First-principles data

We ran r²SCAN on Th2V3Tc (space group R-3m) and found that its total magnetic moment per atom is 0.09 Bohr magnetons per atom.
When CrZr2AsSe4 (space group C2/m) is calculated with r2SCAN+rVV10, the formation energy from the elements is -1.23 eV atom⁻¹.
When NaMgAlIrO6 (space group C2) is calculated with r2SCAN+rVV10, the energy above the convex hull of competing phases is 115 meV per atom.
We ran r²SCAN on LaO(OH) (lanthanum oxide hydroxide) (space group P2_1/m) and found that its total magnetic moment per atom is 0.00 Bohr magnetons per atom.
When zinc silicate phase II (111) is calculated with r²SCAN, the surface energy per unit area is 1.35 J m-2.
We ran r2SCAN+rVV10 on K2SrTe2 (space group P-3m1) and found that its ρ is 3.49 g/cm3, its energy above the convex hull of competing phases is 83 meV per atom and its E_coh per atom is 3.22 eV atom⁻¹.
We ran PET-MAD, harmonic, on a structure that the potential relaxed and DFT didn't on LaSc2N3 (space group Immm) and found that its lowest zone-center optical phonon frequency (MLIP, imaginary shown as negative) is -188 cm⁻¹, its highest Γ-point phonon frequency without LO-TO splitting (machine-learning potential) is 598 cm⁻¹, its minimum phonon frequency over cell-doubling q-points with a machine-learned interatomic potential (negative values denote imaginary frequencies) is -180 cm⁻¹, its largest imaginary phonon frequency from a machine-learning potential (given as negative, 0 if none) is -188 cm⁻¹ and its upper limit of the phonon spectrum predicted by an ML potential is 676 cm⁻¹.
When Sc3HfFePd3Sb4 (space group R3m) is calculated with r2SCAN+rVV10, the cell volume per atom is 20.6 Å³/atom.
We ran r²SCAN on Tb2Mn2O5 (space group Cm) (remark: 4f moments left out) and found that its total magnetic moment per atom is 0.00 Bohr magnetons per atom.
We ran r²SCAN on Sr2Nb5O9 (space group P4/mmm) and found that its compression modulus is 198 GPa.
We ran r²SCAN on Mo3C2 (space group Fddd) and found that its ρ is 8.96 g/cm3, its energy above the convex hull of competing phases is 102 meV per atom, its E_coh per atom is 6.46 eV atom⁻¹ and its D(E_F) is 0.50 per eV per atom.
When VFeRhGa (space group F-43m) is calculated with revTPSS, the theoretical energy band gap is 0.00 eV.
We ran the Wannier-Mott model (on r2SCAN's masses and permittivity) on InGaS3 (space group Cmc21) (remark: by the Wannier-Mott model) and found that its theoretical exciton binding energy included in the optical gap is 0.08 eV.
We ran r²SCAN on TiCrB3 (space group Cmcm) and found that its formation energy from the elements is -0.79 eV atom⁻¹.
When YInTiO5 (space group C2/m) is calculated with r²SCAN, the cell volume per atom is 12.3 Å³/atom.
When Fr2SrCdAt6 (space group I4/m) is calculated with r2SCAN+rVV10, the cell volume per atom is 49.2 Å³/atom.
We ran r²SCAN on MgHfMn2 (space group Cm) and found that its formation energy from the elements is -0.06 eV atom⁻¹.
When MnCoAsF (space group P2_1/c) is calculated with r2SCAN+rVV10 (remark: the magnetic order is undecided), the total magnetic moment per atom is 0.00 Bohr magnetons per atom.
When Cu2O(SeO4) (space group Fddd) is calculated with r²SCAN, the maximum on-site magnetic moment is 0.62 Bohr magnetons, the saturation magnetization is 0.00 T and the energy gain of the FM state over the most stable alternative spin configuration is -12 meV per magnetic atom.
When Ca2OSe (space group P4/nmm) is calculated with r²SCAN, the cell volume per atom is 23.1 Å³/atom.
When Tc4GeAs3 (space group R3) (non-spin-polarized) is calculated with r²SCAN, the cell volume per atom is 15.0 Å³/atom.
We ran r²SCAN on Cu3GaO6 (space group C2/m) and found that its theoretical min. direct gap is 0.48 eV.
When LiCrB2O5(OH) (space group C2) is calculated with r2SCAN+U, the cell volume per atom is 7.5 Å³/atom.
We ran r²SCAN on InGaO2 (space group I4mm) and found that its total magnetic moment per atom is 0.00 Bohr magnetons per atom.